Simulation summary

formula & space group & system & functional & remark & result \\
\hline
TiGeSi4N8 & Pm & - & GFN1-xTB (tight binding) & - & volume 12 Å³ per atom \\
Ta3Nb4N7 & I4mm & - & PET-OMat-S (machine-learned potential) & - & volume 11 Å³ per atom \\
HfTiSnSiO$_{8}$ & I$\bar{4}$m2 & 8 GPa & HSE06 & - & calculated band gap 4.4 eV \\
ZrTaGe2 & Immm & - & r2SCAN & - & density of states within about 0.2 eV of the Fermi level 0.416 states/eV per atom; mean Fermi velocity 6.320 10⁵ m/s \\
MgSiNSb & P3m1 & uniaxial strain ε = +1% along [0001] & SevenNet-0+D3(BJ) (machine-learned potential) & doubtful: it relaxed to a cell whose proportions differ from the given one's by over 8% & lowest optical phonon at the zone centre (negative if imaginary) 94.78 cm⁻¹ \\
tantalum niobium nitride TaNb$_{2}$N$_{3}$ & P$\bar{3}$m1 & - & PBE & - & volume 11 Å³ per atom \\
ScAlO$_{3}$ (scandium orthoaluminate) & C2/m & - & WC & doubtful & hole mass (harmonic mean over directions) 2.158 m_e \\
indium sodium oxide InNaO & P4/mmm & - & PBEsol & - & volume 17 Å³ per atom \\
Ta6AgAl & Pm-3 & +1.5% biaxial strain in the (001) plane, other dimensions held & PBE & - & density of states within about 0.2 eV of the Fermi level 1.387 states/eV per atom \\
SiGe & P63/mmc & - & rSCAN & - & formation energy 0.5 eV per atom \\
ordered W$_{0.5}$Mo$_{0.5}$N & P6$_{3}$/mmc & uniaxial strain ε = -1.5% along [0001] & PBEsol & - & volume 10 Å³ per atom \\
sodium tantalum nitride NaTaN$_{2}$ & R$\bar{3}$m & - & r2SCAN & doubtful & hole mass (harmonic mean over directions) 0.341 m_e \\